Compound; Space group; Theory; Atomic volume [Å3/atom]
AgCd2AlS4; I-42m, no. 121; r2SCAN; 23.3
BeCN2; Cmc2_1, no. 36; r2SCAN; 7.6
NaLiBi2O6; P-1; r2SCAN+rVV10; 13.5
Sc2Ga4O9; C2/m; HSE06; 11.4
Zn19Hf11Zr8TaN40; Cm, no. 8; r2SCAN; 12.2
Mg11Hf11TiAgB48; P6/mmm, no. 191; PBEsol; 9.7
ScIn2Se4; R-3m; rev-vdW-DF2; 27.7
Ba2Sr2Sn3O10; Cmce, no. 64; r2SCAN+rVV10; 14.3
HfTa2O7; Pnna, no. 52; r2SCAN; 12.2
La3SiBr2; I4/mmm, no. 139; r2SCAN+rVV10; 29.0
MgNb2O5; Cmcm, no. 63; r2SCAN; 12.6
Cd3Zn6Al2S11; P31m, no. 157; r2SCAN+rVV10; 21.0